Computed values

According to r²SCAN+U, NaMn$_{4}$O$_{8}$ (P4$_{1}$, #76) (element: Na) has an average voltage for full Na extraction of 3.13 V. At the r2SCAN level, CuNiPd$_{2}$Te$_{2}$ (P$\bar{4}$m2, #115) shows an E$_{f}$ of -0.14 eV atom⁻¹. According to r2SCAN, NaMnGe (P4/nmm, #129) has a highest magnetic moment on any atom of 3.91 μB, a saturation magnetisation μ_0M_s of 0.70 T, a Fermi-level spin polarization magnitude of 14 % and an energy gain of the FM state over the most stable alternative spin configuration of 14 meV per magnetic atom. At the r2SCAN level, NaRhHg3 (Pm-3m) shows a V/N of 28.1 Å^3/atom. At the r2SCAN level, Sr3(CN2)2Te (P-3m1) shows an E$_{f}$ of -1.12 eV atom⁻¹. At the HSE06 level, Na$_{6}$ZrO$_{5}$ (I4mm, #107) shows a V/N of 13.3 Å^3/atom. At the r2SCAN level, PtZnGa (I4/mmm, #139) shows a shear modulus of 34 GPa and a Young's modulus (Y) of 94 GPa. According to r²SCAN+rVV10, LaAuSn (P6$_{3}$mc, #186) has an E$_{f}$ of -0.96 eV atom⁻¹. According to r2SCAN, LaCu (Pm$\bar{3}$m, #221) has a V/N of 24.3 Å^3/atom. According to HSE06, Li$_{4}$GeO$_{3}$(O$_{2}$) (Pmn2$_{1}$, #31) has a calculated band gap of 3.08 eV. At the PBE level, Nb5Si2B (Fmmm) shows a net magnetization of 0.00 μB/atom. According to r2SCAN, MoSeI (F$\bar{4}$3m, #216) has a V/N of 24.9 Å^3/atom.